{"compound": "TlCdRhCl6", "space_group": "P312", "method": "r2SCAN+rVV10", "hole effective mass in the ab plane [m_e]": 4.0, "mh* (∥ c) [m_e]": 1.5}
{"compound": "RbPbZnBr5", "space_group": "C2/c", "method": "r2SCAN+rVV10", "heat of formation [eV/atom]": -1.25}
{"compound": "trigonal BiMgInBr6", "space_group": "P-31c", "method": "r2SCAN+rVV10", "electron effective mass mn* (density of states) [m_e]": 2.7, "effective conduction band density of states (300 K) [cm^-3]": 1.1e+20, "gap to the next-higher conduction band [eV]": 0.00, "hole effective mass [m_e]": 0.88, "valence band DOS mass [m_e]": 1.4, "NV (300 K) [cm^-3]": 4.2e+19}
{"compound": "tetragonal Y2AlGe2", "space_group": "P4/mbm", "method": "DFT-r2SCAN", "per-atom electron population of the occupied Ge(4p) states": 3.0, "occupied Ge 4p band center relative to the Fermi level [eV]": -3.42}